With LDA, we obtain for a neutral Te monovacancy (3-fold site) in Ti4SnTe8 (space group I-4m2) (supercell size: 26 atoms, reference: pure elements) (remark: doubtful: it includes the strain energy of another functional's geometry) a formation energy of 3.67 eV.